{"compound": "IrCo₈", "space_group": "I4/mmm", "system": "Ge at infinite dilution", "method": "DFT (r2SCAN)", "E_sol(Ge) [eV]": -0.01, "heat of solution of germanium at its solubility limit [eV]": 0.66, "lattice volume change per dissolved germanium atom [Å³]": -2.5}
{"compound": "Fe₂MnGe₃(001) surface", "space_group": "Cmmm", "system": "slab: large", "method": "RPBE", "H adsorption energy (RPBE) [eV]": -0.67, "N adsorption energy (RPBE) [eV]": -0.33, "RPBE adsorption energy of H relative to that of N [eV]": -0.34}
{"compound": "zinc-blende InSb", "space_group": "F-43m", "method": "r2SCAN+rVV10", "specific surface energy of the easiest face in its most favourable termination [J/m²]": 0.55}
{"compound": "AlTb₃C", "space_group": "Pm3̄m", "method": "r2SCAN+rVV10", "remark": "4f moments left out", "net spin moment [Bohr magnetons per atom]": 0.00}
{"compound": "Ba2CuO2I", "space_group": "P21/m", "method": "DFT (r2SCAN)", "ρ [g/cm^3]": 4.82, "ΔE vs. competing phases [meV/atom]": -21, "cohesive energy per atom [eV per atom]": 4.62}
{"compound": "BiNi₃La₃", "space_group": "Cmcm", "method": "r2SCAN+rVV10", "bulk modulus B [GPa]": 67}
{"compound": "RhSbAs", "space_group": "P21/c", "system": "interstitial H", "method": "a hydrogen-like model (on r2SCAN+rVV10's band mass)", "remark": "a hydrogen-like estimate", "depth of the deepest CTL from the closest band edge [eV]": 0.01, "EC − ED [eV]": 0.01}
{"compound": "LaLu₃₁O₆₄", "space_group": "Cm", "method": "DFT (r2SCAN)", "ρ [g/cm^3]": 9.34, "ΔE vs. competing phases [meV/atom]": 29, "cohesive energy per atom [eV per atom]": 6.52}
{"compound": "ScRuP", "space_group": "Pnma", "system": "(210) surface", "method": "RPBE", "N adsorption energy (RPBE) [eV]": -0.41}
{"compound": "Al₅Sb₃Te₃(110) surface", "space_group": "Cm", "method": "r2SCAN+rVV10", "remark": "may be polar", "surface energy per unit area [J/m²]": 0.70}
{"compound": "AlMgLiSe₃", "space_group": "P2₁", "method": "DFT (r2SCAN)", "hydrogenic donor binding energy [meV]": 83.1, "orbit radius of a donor electron in the hydrogenic model [Å]": 12.7, "static relative permittivity εr screening a point charge": 6.9}
{"compound": "GeV2O6", "space_group": "P42/mnm", "method": "hybrid DFT (HSE06)", "formation energy from the elements [eV per atom]": -2.28}
{"compound": "In₅Y₃", "space_group": "Cmcm", "method": "DFT (r2SCAN)", "elongation of the equilibrium morphology": 1.01, "flatness of the Wulff polyhedron": 1.093, "⟨γ⟩_Wulff [J/m²]": 0.95, "formation energy ΔEf for a 5 nm crystallite [eV per atom]": -0.426, "sphericity of the Wulff shape": 0.96}
{"compound": "Sr2CeMnO6", "space_group": "P21/c", "method": "DFT (r2SCAN)", "bulk modulus B [GPa]": 153}
{"compound": "GaGe₂Sb", "space_group": "I4̄2d", "system": "Oᵢ", "method": "r2SCAN+rVV10", "remark": "with the framework broken", "binding energy of a single interstitial O atom [eV]": 1.71}
{"compound": "Be2GeSiP4", "space_group": "I-4", "system": "(110) surface", "method": "HSE06, as a correction to r2SCAN+rVV10", "ionisation energy (IE) of the most stable crystal face calculated with HSE06 [eV]": 5.91, "HSE06 electron affinity [eV]": 4.35}